Task: estimate the r²SCAN result for MgZrNi2Sb2 (I-42d).
Answer: maximum phonon frequency 267 cm⁻¹, highest zone-centre LO frequency 267 cm⁻¹, average phonon frequency 180 cm⁻¹, Debye temperature Θ_D based on the mean phonon frequency ⟨ω⟩ 345 K, largest phonon band gap 0 cm⁻¹ and zero-point energy (ZPE) 33.5 meV atom⁻¹

Q: What does r²SCAN give for 6H-perovskite CaBa3Sb2O9?
A: The maximum phonon frequency is 765 cm⁻¹, the average phonon frequency is 303 cm⁻¹, the Debye temperature Θ_D based on the mean phonon frequency ⟨ω⟩ is 581 K, the largest phonon band gap is 63 cm⁻¹, the zero-point energy (ZPE) is 56.3 meV atom⁻¹ and the c_v at 298 K is 0.361 J/g·K.

Task: estimate the r²SCAN result for PdAlCrO6 (P42nm) (remark: may be too low, without LO-TO splitting).
Answer: maximum phonon frequency 776 cm⁻¹

Q: What does r2SCAN+rVV10 give for C12H8CdN10S2 (Aea2)?
A: The maximum phonon frequency is 3261 cm⁻¹, the average phonon frequency is 949 cm⁻¹, the Debye temperature Θ_D based on the mean phonon frequency ⟨ω⟩ is 1820 K, the largest phonon band gap is 1058 cm⁻¹, the zero-point energy (ZPE) is 176.5 meV atom⁻¹ and the c_v at 298 K is 0.770 J/g·K.

Q: What does r²SCAN give for AgTaO3 (R3c)?
A: The maximum phonon frequency is 927 cm⁻¹, the average phonon frequency is 289 cm⁻¹, the Debye temperature Θ_D based on the mean phonon frequency ⟨ω⟩ is 554 K, the largest phonon band gap is 157 cm⁻¹, the zero-point energy (ZPE) is 53.7 meV atom⁻¹ and the c_v at 298 K is 0.305 J/g·K.

Q: What does r2SCAN+U give for BaMn2P4O14 (P-1)?
A: The maximum phonon frequency is 1299 cm⁻¹, the highest zone-centre LO frequency is 1295 cm⁻¹, the average phonon frequency is 498 cm⁻¹, the Debye temperature Θ_D based on the mean phonon frequency ⟨ω⟩ is 955 K, the largest phonon band gap is 117 cm⁻¹ and the zero-point energy (ZPE) is 92.6 meV atom⁻¹.

Q: What does r²SCAN give for PtP2O7 (P21/c)?
A: The maximum phonon frequency is 1204 cm⁻¹, the average phonon frequency is 529 cm⁻¹, the Debye temperature Θ_D based on the mean phonon frequency ⟨ω⟩ is 1015 K, the largest phonon band gap is 156 cm⁻¹, the zero-point energy (ZPE) is 98.4 meV atom⁻¹ and the c_v at 298 K is 0.417 J/g·K.

Q: What does r²SCAN give for HgMgS2 (Pna2_1)?
A: The maximum phonon frequency is 391 cm⁻¹, the highest zone-centre LO frequency is 391 cm⁻¹, the average phonon frequency is 197 cm⁻¹, the Debye temperature Θ_D based on the mean phonon frequency ⟨ω⟩ is 377 K, the largest phonon band gap is 21 cm⁻¹ and the zero-point energy (ZPE) is 36.6 meV atom⁻¹.

Q: What does r2SCAN+rVV10 give for K2P3 (Fmmm)?
A: The maximum phonon frequency is 519 cm⁻¹, the average phonon frequency is 194 cm⁻¹, the Debye temperature Θ_D based on the mean phonon frequency ⟨ω⟩ is 372 K, the largest phonon band gap is 143 cm⁻¹, the zero-point energy (ZPE) is 36.1 meV atom⁻¹ and the c_v at 298 K is 0.660 J/g·K.

Q: What does r2SCAN+rVV10 give for Sn2Te5 (C2/m)?
A: The maximum phonon frequency is 179 cm⁻¹, the highest zone-centre LO frequency is 175 cm⁻¹, the average phonon frequency is 89 cm⁻¹, the Debye temperature Θ_D based on the mean phonon frequency ⟨ω⟩ is 172 K, the largest phonon band gap is 7 cm⁻¹ and the zero-point energy (ZPE) is 16.6 meV atom⁻¹.

Q: What does r²SCAN give for NbIr3Ba4O12 (R-3m) (remark: may be too low, without LO-TO splitting)?
A: The maximum phonon frequency is 796 cm⁻¹.

Experimentally, ScCo (Pm-3m) has a Debye temperature of 446 K (CsCl type, calorimetric, extrapolated to 0 K).
Q: What does r²SCAN give for ScCo (Pm-3m)?
A: The maximum phonon frequency is 314 cm⁻¹, the average phonon frequency is 193 cm⁻¹, the Debye temperature Θ_D based on the mean phonon frequency ⟨ω⟩ is 370 K, the largest phonon band gap is 0 cm⁻¹, the zero-point energy (ZPE) is 35.9 meV atom⁻¹ and the c_v at 298 K is 0.445 J/g·K.